DFT results

formula; space group; method; density of states within about 0.4 eV of the Fermi energy [states/eV per atom]; VRH shear modulus G [GPa]; Young's modulus (Voigt–Reuss–Hill average) [GPa]; highest Γ-point phonon frequency of the simulation cell [1/cm]; mixing energy relative to BaNiSi and SrNiSi in the P4/nmm structure [meV per atom]; isotropic Poisson ratio (VRH)
Ba3SrNi4Si4; I4mm; DFT (PBEsol); 0.729; 15.84; 39.14; 359.7; 0.502; 0.235